Simulation summary

Calculations on MnNiAs (Pnma) with r²SCAN yield a volume that the moments add of 16.44 % and a magnetic deformation of 4.45 %.
Calculations on monoclinic Fe1 Hf2 Si2 (C2/m) with r²SCAN yield a volume that the moments add of 1.31 % and a magnetic deformation of 0.33 %.